Computed values

formula, system, method, remark, result
α-cristobalite SiO2(101) with 4.9 single silanols per nm², "band of the O-H stretch of weakly hydrogen-bonded OH bonded to Si (3 modes per cell) at the reacting site after the step O-SiMe3* + SiCl4 → O-SiCl3* + SiMe3Cl (earlier: SiMe3(NMe2) binds at O-H and loses NMe2 as HNMe2), 1.6 nm² cell", HSE06-D3(BJ), the product may have lower forms, ⟨d⟩ of the stretching bonds 0.960 Å
"hydroxylated monoclinic HfO2(-111), with 2.3 terminal OH and 2.3 bridging OH per nm²", "band of the bend of OH bonded to two Hf (the 3rd highest in wavenumber of 4 such; one mode per cell) at the reacting site after the step O-H* + RuCp2 → O-Ru(C5H5)* + CpH, 1.3 nm² cell", r²SCAN+rVV10, such values missed their lab check in r2SCAN+rVV10; the product may have lower forms, vibrational frequency in the harmonic approximation 819 cm^-1; harmonic wavenumber after deuteration (H → D) 616 cm^-1
fully Cl-covered Si(111) (one terminal Cl per top Si), "F atom (bonded to Si of the surface; F-surface Si 1.60 Å) of reacted ClF3 (split into Cl (on Si), 2 × F (on Si) and Cl2FSi (with Cl2Si from the slab, with no bond to the surface)), coverage 0.87 × 10¹⁴ cm⁻²", r²SCAN on r²SCAN+rVV10 geometries, other products may be lower, "ground-state QTAIM charge of F -0.85 e; net Bader charge of the core-ionized fluorine atom, core-hole charge included -0.05 e; screening electrons gained by the adsorbate with the core hole (Bader count, which overstates charge transfer) 0.23"